First-principles data

formula, system, theory, remark, result
subsurface interstitial N under the Al-terminated γ-TiAl(110) surface, "indices of the four-atom cell, 1.5 N atoms/nm², most stable site up to 2.15 Å deep", rev-vdW-DF2, this method missed its lab check on pure metals, "absorption energy (N taken from gaseous NH3 minus 3/2 H2, negative if exothermic) -1.55 eV; energy relative to N on the surface -0.32 eV"
subsurface interstitial O under the Mo/Si-terminated tetragonal MoSi2(110) surface, "1.9 O atoms/nm², most stable site 2.15 to 4.3 Å deep", rev-vdW-DF2, this method missed its lab check on pure metals, "absorption energy (O taken from gaseous H2O minus H2, negative if exothermic) 2.74 eV; energy relative to O on the surface 3.78 eV"
Si-terminated C49-TiSi₂(021) with subsurface interstitial Cl, "axes a < c < b, 1.2 Cl atoms/nm², most stable site up to 2.37 Å deep", BEEF-vdW on rescaled rev-vdW-DF2 geometries, "the same calculation in rev-vdW-DF2 missed its lab check on pure metals; the real surface would probably be partly covered by its own adatoms; metastable, as a structure with a displaced host atom lies over 1 eV lower", "absorption energy (Cl taken from gaseous HCl minus ½ H2, negative if exothermic) 5.59 eV; energy relative to Cl on the surface 6.86 eV"
subsurface interstitial C under the Ru(10-11) surface, "1.5 C atoms/nm², most stable site 2.15 to 4.3 Å deep", rev-vdW-DF2, this method missed its lab check on pure metals, "absorption energy (C taken from gaseous CH4 minus 2 H2, negative if exothermic) 2.54 eV; energy relative to C on the surface 2.05 eV"